DFT results

Formula & Symmetry & Case & Functional & Remark & Result \\
\hline
Y5Si3 & P63/mcm & Lu substituting for Y (15-fold site), 1 in 20 & r²SCAN & - & substitution energy E_sub 0.14 eV \\
AlHf2Ge4 & P-4m2 & - & GGA-PBEsol & - & ΔHf -0.40 eV/atom \\
TiW7 & P-4m2 & Hf substituting for W (site 2 of 3), 1 in 28 & HSE & - & density of electronic states g(E) within roughly 0.4 eV on either side of the Fermi level 0.554 states/eV per atom \\
Al2V5C3 & R-3m & neutral vanadium monovacancy (site 3 of 3), 40-atom simulation cell & optPBE-vdW & - & density of electronic states g(E) within roughly 0.4 eV on either side of the Fermi level 0.488 states/eV per atom \\
Ga2AlP2Sb & Cm & (010) surface, 4.0 Å film & GW (G₀W₀@r²SCAN) & - & calculated energy band gap 3.19 eV \\
RhIr4La2Ge3 & C222 & Pt at the Ir position (site 1 of 3), 1/12 substitution & HSE & doubtful: it includes the strain energy of another functional's geometry & substitution energy E_sub -0.14 eV \\
SnPtMg & P-62m & Al at the Pt position (next to 3 Mg and 6 Sn), 1/9 substitution & mBEEF & doubtful: it includes the strain energy of another functional's geometry & substitution energy E_sub 2.58 eV \\
Zn3Ni6V2Ta & Cmmm & - & MS-PBEl & - & volume 12.0 Å³/atom \\
ZrPd2O6 & P-31m & - & AM05 & - & calculated energy band gap 1.13 eV \\
Ca3PBr3 & Pm-3m & - & DFT-LDA & - & polycrystalline longitudinal sound velocity 4.881 km s⁻¹; polycrystalline transverse sound velocity 2.846 km s⁻¹; Debye temperature from elastic constants 314.2 K \\
Pt2Al & Pnma & Sn substituting for Al, 1 in 8 & r²SCAN+rVV10 & doubtful: it includes the strain energy of another functional's geometry & substitution energy E_sub 1.71 eV \\
Sn3Ge2Si & Pmm2 & P at the Si position (site 1 of 2), 1/4 substitution & HSE & - & substitution energy E_sub 0.25 eV \\